Calculated properties

Crystal  Case  Functional  Result
protolytic elimination of HCl from Mo(NH2)3Cl + NH3 to form Mo(NH2)4 in the gas phase  -  ωB97X-D3(BJ)  length of the new molybdenum–nitrogen bond in the first reaction product 1.93 Å; Mo–N Mayer bond order in the first product (new bond) 1.09; partial atomic charge (Hirshfeld) on Mo in product 1 0.68 e; H-Cl bond length in the second product (bond formed by the reaction) 1.28 Å; H-Cl Mayer BO (bond formed, product 2) 0.99
the product complex of the gas-phase silylation Mo(N(CH3)2)4 + SiH2Cl2 → Mo(N(CH3)2)3(SiHCl2) + HN(CH3)2  singlet  ωB97X-D3(BJ)  interatomic distance R(Mo-N) for the bond cleaved during the reaction 2.40 Å; bond order (Mayer) of the Mo–N bond broken on going from reactants to products 0.34; interatomic distance R(H-Si) for the bond cleaved during the reaction 2.98 Å; bond order (Mayer) of the H–Si bond broken on going from reactants to products 0.00; r_Mo–Si (bond formed during the reaction) 2.44 Å; Mayer bond index of the Mo-Si bond that the reaction creates 1.05